First-principles data

Compound, Symmetry, Case, Method, Remark, Result
CdZnSe2, P-4m2, -, PBEsol on HSE06 bands + spin-orbit coupling, -, "electron mobility at 300 K (mean over directions) 752.7 cm²/(V s); electron mobility at 300 K (in the basal plane) 758.2 cm²/(V s); electron mobility at 300 K (along c) 741.8 cm²/(V s); electron mobility at 300 K (along the stress) 741.8 cm²/(V s); electron mobility at 300 K (across the stress, on average) 758.2 cm²/(V s); hole mobility at 300 K (mean over directions) 69.28 cm²/(V s)"
B2NP, P3m1, +2.4% uniaxial strain along [1-100], PBEsol on HSE06 bands + spin-orbit coupling, doubtful, "electron mobility at 300 K (mean over directions) 303.4 cm²/(V s); electron mobility at 300 K (along the stress) 191.8 cm²/(V s); electron mobility at 300 K (across the stress, on average) 359.2 cm²/(V s)"
tetragonal AlB₂N₂P, I4̄m2, -1.2% isotropic strain within the (001) plane, PBEsol on HSE06 bands + spin-orbit coupling, -, "electron mobility at 300 K (mean over directions) 628.6 cm²/(V s); electron mobility at 300 K (in the strained plane, on average) 848.9 cm²/(V s); electron mobility at 300 K (normal to the strained plane) 187.9 cm²/(V s); hole mobility at 300 K (mean over directions) 195.6 cm²/(V s); hole mobility at 300 K (in the strained plane, on average) 251.8 cm²/(V s); hole mobility at 300 K (normal to the strained plane) 83.06 cm²/(V s)"
hexagonal MgZnO₂ (magnesium zinc oxide), P6̄m2, [11̄00] axis strained uniaxially by -2%, PBEsol on HSE06 bands + spin-orbit coupling, -, "electron mobility at 300 K (mean over directions) 207.1 cm²/(V s); electron mobility at 300 K (along the stress) 215.8 cm²/(V s); electron mobility at 300 K (across the stress, on average) 202.8 cm²/(V s)"